Q: What does r²SCAN give for rhombohedral CdZnS2 [R3m]?
A: The mean electron effective mass is 0.17 electron masses.

Task: estimate the GGA-PBE result for YAgOS [I-4m2] (at 6 GPa).
Answer: lowest optical phonon at the zone centre (negative if imaginary) -236.2 cm⁻¹